Computed values

Formula	Symmetry	Functional	Result
Ni8BP2	C2/m, No. 12	r2SCAN	bulk modulus 223 GPa
Sc2W3O12	P2/c, No. 13	r2SCAN	hole eff. mass (b direction) 3.9 m₀; hole eff. mass (26° from [101]) 6.4 m₀; m_h* along [10−1] 16 m₀
Rb4HgP2S8	P-1, No. 2	r²SCAN + spin-orbit coupling	r2SCAN+SOC band gap 2.48 eV
W2MoSe4S2	P3m1, No. 156	r²SCAN+rVV10	average electron effective mass 0.62 m₀
EuFe2Cl8	P2/c, No. 13	r²SCAN+U+rVV10	effective electron mass in the c direction 5.7 m₀; electron effective mass along [010] 10 m₀
WO2	P42/mnm, No. 136	r²SCAN+U	DOS at the Fermi level 0.051 per eV per atom
NbRuCuSn	F-43m, No. 216	r2SCAN	calculated band gap E_g 0.20 eV
BiPaS4	C2/m	r²SCAN+rVV10	in-plane electron mass 1.8 m₀; m*_DOS (electrons) 6.6 m₀; effective density of states at the conduction band edge at 300 K 4.3e+20 cm^-3; energy separation between the two lowest conduction bands 0.11 eV; effective mass (holes) 0.72 m₀; in-plane hole effective mass 0.56 m₀
RhIrGa2	P4/mmm, No. 123	r2SCAN	bare Drude plasma energy 5.03 eV; lowest bare plasma energy over all polarisations 4.90 eV; lowest bulk plasmon energy 19.79 eV; total solar absorptance of an opaque surface 47 %; visible light transmittance of a 10 nm film 27 %; energy width ΔE of the hyperbolic window 0.00 eV
Cs2CdCrCl6	I4/mmm, No. 139	r²SCAN+U+rVV10	m_e* (∥ ab) 0.83 m₀; effective electron mass in the c direction 0.52 m₀
RaCeAgSe3	Cmcm, No. 63	r²SCAN+rVV10	abs(m_spin) on Ce (SOC) 1.01 μB
Na3PdH4	Pmn21	r2SCAN	formation energy per atom -0.25 eV per atom
Ba2IrPtZn6	Fm-3m	r2SCAN	plasma frequency 3.54 eV; Fermi velocity v_F (rms) 7.33 ×10⁵ m/s; ρ·λ 31.2 ×10⁻¹⁶ Ω m²
Ba3Bi2	P-3m1, No. 164	r²SCAN+rVV10	average net Bader charge per Ba atom 1.24 e; average net Bader charge per Bi atom -1.86 e
CuAl	P4/nmm, No. 129	r2SCAN	plasma frequency 7.06 eV; Fermi velocity v_F (rms) 10.7 ×10⁵ m/s; ρ·λ 11.1 ×10⁻¹⁶ Ω m²; plasma frequency along the direction where it is lowest 5.94 eV; largest principal plasma frequency 7.57 eV; ρ_0λ along the best axis 10.0 ×10⁻¹⁶ Ω m²
Sr3Ir2O9	R-3c, No. 167	HSE06	calculated smallest valence-to-conduction band separation at the same k-point 2.24 eV